DFT results

| crystal | case | theory | remark | result |
|---|---|---|---|---|
| chlorine-on-oxygen substitutional defect in amorphous indium-gallium-zinc oxide (In:Ga:Zn molar ratio of 4:1:1) | at an O site originally bonded to Ga at 2.00 Å, Zn at 2.07 Å, In at 2.27 Å, In at 2.30 Å | HSE06 (relaxed in HSE06) | a learned potential made the glass; not checked against measurements; one site in one model | V_O filling energy per ½Cl2 (charge +2 vacant, +1 occupied, ε_F at the CBM, negative if energy is released) -1.16 eV |
| Cl occupying the oxygen site in a-InGaZnO4 | at an O site originally bonded to Ga at 1.86 Å, Zn at 1.97 Å, In at 2.21 Å | HSE06 | a learned potential made the glass; not checked against measurements; one site in one model; includes a lasting rearrangement of the glass | V_O filling energy per ½Cl2 (charge 0 vacant, +1 occupied, ε_F at the CBM, negative if energy is released) -1.90 eV; V_O filling energy per ½Cl2 (charge +2 vacant, +1 occupied, ε_F at the CBM, negative if energy is released) -2.07 eV |
| Cl_O in amorphous In-Zn oxide (In:Zn = 2:1) | at an O site originally bonded to Zn at 1.96 Å, Zn at 2.04 Å, In at 2.13 Å, In at 2.20 Å | HSE06 | a learned potential made the glass; not checked against measurements; one site in one model | V_O filling energy per ½Cl2 (charge +2 vacant, +1 occupied, ε_F at the CBM, negative if energy is released) -1.34 eV |
| Cl on O's site in amorphous In-Ga-Zn oxide (In:Ga:Zn = 10:1:1) | mean over sites | DD-PBE0 | a learned potential made the glass; not checked against measurements; the sites that gave a value needn't be typical | V_O filling energy per ½Cl2 (charge 0 vacant, +1 occupied, ε_F at the CBM, negative if energy is released) -1.64 eV |
| Cl_O in amorphous In-Zn oxide (In:Zn = 1:3) | at an O site originally bonded to In at 2.08 Å, In at 2.11 Å, Zn at 2.15 Å, In at 2.35 Å | r²SCAN | a learned potential made the glass; not checked against measurements; one site in one model; includes a lasting rearrangement of the glass | V_O filling energy per ½Cl2 (charge 0 vacant, +1 occupied, ε_F at the CBM, negative if energy is released) -1.85 eV; V_O filling energy per ½Cl2 (charge +2 vacant, +1 occupied, ε_F at the CBM, negative if energy is released) -0.89 eV |
| Cl on O's site in amorphous Ga-Zn oxide (Ga:Zn = 5:1) | mean over sites | DD-PBE0 | a learned potential made the glass; not checked against measurements; the sites that gave a value needn't be typical | V_O filling energy per ½Cl2 (charge +2 vacant, +1 occupied, ε_F at the CBM, negative if energy is released) -2.29 eV |